Calculated properties

- low quartz (SiO2), F_i-N_O complex, +1 charge state, S = 1/2, symmetry close to C1: PBEsol on HSE06 geometries net spin on all the F atoms 0.16 electrons, net spin on all the N atoms 0.67 electrons, net spin on all the O atoms 0.17 electrons, net spin on all the Si atoms -0.01 electrons
- c-Si, O_i-F_i complex, q = 0, S = 1/2, approximate Cs symmetry: PBEsol on HSE06 geometries (remark: this charge is never the stable one) net spin on all the F atoms 0.02 electrons, net spin on all the O atoms 0.01 electrons, net spin on all the Si atoms 0.97 electrons
- wurtzite GaN, F_i-P_N complex, q = 0, S = 1/2, approximate Cs symmetry: DFT-HSE06 (remark: this charge is never the stable one) net spin on all the F atoms 0.13 electrons, net spin on all the Ga atoms 0.20 electrons, net spin on all the N atoms 0.27 electrons, net spin on all the P atoms 0.40 electrons